compound  space group  system  method  remark  result
yttrium copper silicide YCu2Si2  -  film with its surfaces parallel to the (100) planes, about 8 Å thick, with Ni for the outermost Cu  HISS  -  calculated band-gap energy 0.00 eV
chromium rhodium telluride CrRh2Te4  C2/m, #12  (001) face, 17.8 Å film  HSE06  -  net magnetization 0.51 μB/atom
Pt5In2  Cccm  neutral In-on-Pt antisite (site 1 of 3), 28-atom cell, Pt-rich  r2SCAN  -  defect formation energy 1.46 eV
scandium ruthenium phosphide Sc2Ru12P7  P-6, #174  neutral V_P (5-fold site), 42-atom cell  r2SCAN  -  density of electronic states g(E) within roughly 0.4 eV on either side of the Fermi level 0.579 states/eV per atom
intermetallic TaMn4Al3  P4/mmm, #123  (110) face, 8.5 Å film  r2SCAN  -  density of electronic states g(E) within roughly 0.2 eV on either side of the Fermi level 0.584 states/eV per atom; spin polarization near the Fermi level -22.05 %; largest atomic spin magnetic moment 3.696 μB
RuRh5Pd2  I4/mmm  neutral Rh vacancy (next to 8 Rh and 4 Ru), 32-atom cell, from the pure elements  r2SCAN  -  defect formation energy 2.23 eV
Y3NiZn2Al3  P-62m  (10-10) surface, 6.0 Å film  PBEsol  -  vacuum work function 3.03 eV
KNaCdSnS4  C2, #5  -  TPSSh  -  calculated band-gap energy 2.87 eV
intermetallic PdNiCu2  R-3m, #166  (11-20) face, 5.2 Å film  AM05  -  vacuum work function 4.39 eV
intermetallic Mo4Rh8CoNi3  Cm, #8  -  HSE06  doubtful: it includes the strain energy of another functional's geometry  ΔEf -0.20 eV/atom
Ge6SSe3Te2  P3m1, #156  neutral V_Ge (site 6 of 6), 36-atom cell, from the pure elements  PBEsol  -  defect formation energy 0.59 eV
LaBiO2Se  P21/m, #11  (010) face, 6.1 Å film  HSEsol+SOC  -  CBM depth below vacuum 2.26 eV